Simulation summary

## Ti₄WC₅ [R3̄m], ε_biax = +1.6% in the (0001) plane, all other strains zero
MACE-MPA-0 (machine-learned potential) results
energy relative to the unstrained cell: 11.06 meV/atom
mean in-plane stress, positive in tension: 10.39 GPa

## cubic pyrochlore Sc₂Ge₂O₇, (111) in-plane biaxial strain of -1.6%
MACE-MPA-0 (machine-learned potential) results
energy relative to the unstrained cell: 5.789 meV/atom
mean in-plane stress, positive in tension: -5.684 GPa

## Ga3AlAs4 [Amm2], +6.75% shear strain between [100] and [010]
GGA-PBEsol results
energy relative to the unstrained cell: 9.330 meV/atom
shear stress: 1.931 GPa

## Hf3Zr3N4O6 [Cm], +1% uniaxial strain along [010]
GGA-PBE results
energy relative to the unstrained cell: 0.921 meV/atom
uniaxial stress, positive in tension: 2.185 GPa

## TlLuS₂ [R3̄m], uniaxially strained by -1% along [0001]
MACE-MPA-0 (machine-learned potential) results
energy relative to the unstrained cell: 0.582 meV/atom
uniaxial stress, positive in tension: -0.737 GPa

## Ti₃CN₂ [P3̄m1], (0001) in-plane biaxial strain of +0.8%
MACE-MPA-0 (machine-learned potential) results
energy relative to the unstrained cell: 2.169 meV/atom
mean in-plane stress, positive in tension: 4.399 GPa

## buetschliite (K₂CaC₂O₆), ε_biax = -3% in the (101̄0) plane, all other strains zero
GGA-PBEsol results
energy relative to the unstrained cell: 11.04 meV/atom
mean in-plane stress, positive in tension: -4.241 GPa

## WMoTe4, sheet, +2% biaxial strain in its plane
GGA-PBEsol results
energy relative to the unstrained cell: 10.53 meV/atom
mean in-plane stress, positive in tension: 2.387 N/m

## B2 AlPd, +1.6% uniaxial deformation along [110], cell otherwise fixed
MEAM (force field) results
energy relative to the unstrained cell: 2.360 meV/atom
uniaxial stress, positive in tension: 3.497 GPa

## TiVGe₄ [F222], uniaxially strained by +2% along [010]
PET-OMat-S (machine-learned potential) results
energy relative to the unstrained cell: 3.644 meV/atom
uniaxial stress, positive in tension: 3.674 GPa

## rock-salt BaSe [Fm3̄m], (001) in-plane biaxial strain of +2.4%
MACE-MPA-0 (machine-learned potential) results
energy relative to the unstrained cell: 11.49 meV/atom
mean in-plane stress, positive in tension: 1.929 GPa

## HfSeO, two-dimensional (2D) nanosheet, in-plane strain: +1%, biaxial
rVV10 results
energy relative to the unstrained cell: 3.379 meV/atom
mean in-plane stress, positive in tension: 1.415 N/m

## Al3InN4 [Cm], +0.75% uniaxial strain along [010]
r²SCAN results
energy relative to the unstrained cell: 0.537 meV/atom
uniaxial stress, positive in tension: 2.098 GPa

## LaY₂ScO₆ [R3], +2% uniaxial deformation along [112̄0], cell otherwise fixed
DFT-LDA results
energy relative to the unstrained cell: 4.904 meV/atom
uniaxial stress, positive in tension: 5.739 GPa

## Bi2Te2S [R-3m], +1.6% biaxial strain in the (0001) plane
CHGNet 0.3.0+D3(BJ) (machine-learned potential) results
energy relative to the unstrained cell: 1.174 meV/atom
mean in-plane stress, positive in tension: 0.383 GPa

## clausthalite (PbSe), uniaxially strained by -2% along [111]
PET-OMAD-S (machine-learned potential) results
energy relative to the unstrained cell: 0.973 meV/atom
uniaxial stress, positive in tension: -0.535 GPa